Calculated properties

DFT-PBEsol predicts that the band of the scissor of CH2 bonded to two C (one mode per cell) at the reacting site after the step O-H* + Ru(EtCp)(dmpd) → O-Ru(EtCp)* + Hdmpd (dmpd = 2,4-dimethylpentadienyl) on α-cristobalite SiO2(101) surface with 4.9 single silanol groups per nm² (cell area 1.6 nm²) (remark: such values missed their lab check in r2SCAN+rVV10; the product may have lower forms) has a harmonic vibrational frequency of 1394 cm^-1.

r²SCAN+rVV10 gives the band of the antisymmetric deformation of CH3 bonded to N (8 modes per cell) at the reacting site after the step Si-H* + HfCp(NMe2)3 → Si-Hf(C5H5)(NMe2)2* + HNMe2 on H-saturated Si(100)-2×1 (two H per dimer, one on each Si) (cell area 1.2 nm²) (remark: the product may have lower forms) an intensity-weighted harmonic frequency ΣI_iω_i/ΣI_i of 1473 cm^-1 and an ω_harm (D in place of H) of 1057 cm^-1.